Computed values

Formula	Symmetry	System	Method	Remark	E_form [eV atom⁻¹]
Co4Fe2AlGa	P4/mmm, no. 123	1 + 1 superlattice	DFT-HSE06	doubtful: it includes the strain energy of another functional's geometry	-0.38
NbRuCoAl	F-43m, no. 216	-	optB88-vdW	doubtful: it includes the strain energy of another functional's geometry	-0.47
YAuO2	P63/mmc, no. 194	-	DFT-r2SCAN	-	-2.50
ScTiCuAl3	P3m1	1 + 1 superlattice	revTPSS	doubtful: it includes the strain energy of another functional's geometry	-0.36
chalcopyrite CuBS2	-	-	DFT-HSE06	-	-0.46
SrNiSnGe2	I4mm	-	DFT-r2SCAN	-	-0.42
aluminum monosulfide	I4/mmm, no. 139	-	AM05	doubtful: it includes the strain energy of another functional's geometry	-0.66
MgCdSe2	I-42d	-	PET-OMat-S+D3(BJ) (machine-learned potential)	-	-0.89
ordered Ta0.5Nb0.5Mo4	P4/n, no. 85	2 + 2 superlattice	DFT-r2SCAN	-	-0.09
BaPtGaSnGe	Aem2	1 + 1 superlattice	OFR2	doubtful: it includes the strain energy of another functional's geometry	-0.70
HfZrInN	P2/m, no. 10	1 + 1 superlattice	DFT-r2SCAN	-	-1.18
Ti3Sn	Cmcm	-	BEEF-vdW	doubtful: it includes the strain energy of another functional's geometry	-0.28
LaZrScSi	Amm2	1 + 1 superlattice	r2SCAN+D3(BJ)	doubtful: it includes the strain energy of another functional's geometry	-0.47
Y2NiRh	Pmma, no. 51	1 + 1 superlattice	DFT-r2SCAN	-	-0.54
IrIn2Sn2	Aea2, no. 41	1 + 1 superlattice	DFT-HSE06	doubtful: it includes the strain energy of another functional's geometry	-0.19
LaAlTe2	Pm, no. 6	-	vdW-DF-C09	-	-1.11
HfZrTi2Te8	P2/m, no. 10	2 + 2 superlattice	HSE06+D3(BJ)	doubtful: it includes the strain energy of another functional's geometry	-0.88
Ni4InSb	F-43m, no. 216	-	LAK	doubtful: it includes the strain energy of another functional's geometry	0.17
HfZrNi2Au2Al2	P3m1	3 + 3 superlattice	PET-OMat-S (machine-learned potential)	-	-0.60
Hf3Nb3Si2	R32, no. 155	1 + 1 superlattice	DFT-r2SCAN	-	-0.30
MoCoIr2	P4/mmm, no. 123	-	DFT-PBEsol	-	-0.18
Mg2Zn2S2SeTe	Pmm2	1 + 1 superlattice	DFT-HSE06	-	-1.07
CaCoRuSiGe	P4mm, no. 99	1 + 1 superlattice	DFT-HSE06	doubtful: it includes the strain energy of another functional's geometry	-0.49
Co2Al2Ge	P-3m1	-	RPA@r2SCAN	-	-0.34